Simulation summary

Li2BaTa2O7 [I4/mmm], +1.5% uniaxial strain along [110], other dimensions held by DFT-PBEsol → E(ε) − E(0) 2.388 meV per atom, applied uniaxial stress (σ > 0 for tension) 4.672 GPa
NiAs-type TiS, uniaxial strain ∥ [11-20]: +3% by vdW-DF-C09 → E(ε) − E(0) 6.091 meV per atom, applied uniaxial stress (σ > 0 for tension) 4.523 GPa
osmium rhodium boride (OsRh3B8) [No. 38], -0.8% (001) biaxial strain by SevenNet-l3i5 (machine-learned potential) → E(ε) − E(0) 1.643 meV per atom, ⟨σ∥⟩ (tension positive) -3.620 GPa
beta-MoGe2 [No. 139], [100], [001] shear strain component = +2.4% by PET-OMat-S (machine-learned potential) → E(ε) − E(0) 3.475 meV per atom, shear stress τ 2.987 GPa
titanium vanadium oxide (Ti3VO8) [No. 8], biaxially strained by -3% in the (001) plane, cell otherwise fixed by MACE-MPA-0+D3(BJ) (machine-learned potential) → E(ε) − E(0) 27.77 meV per atom, ⟨σ∥⟩ (tension positive) -13.24 GPa
W-Mo compound W3Mo2 [No. 12], [001], [010] shear strain component = +3% by EAM (force field) → E(ε) − E(0) 6.175 meV per atom, shear stress τ 4.162 GPa
Zn2AsBr [No. 160], [0001], [1-100] shear strain component = +1.5% by DFT-r2SCAN → E(ε) − E(0) 0.097 meV per atom, shear stress τ 0.079 GPa
Si2GeSn [No. 8], uniaxial strain ∥ [100]: -3.6% by MACE-MPA-0 (machine-learned potential) → E(ε) − E(0) 8.262 meV per atom, applied uniaxial stress (σ > 0 for tension) -2.970 GPa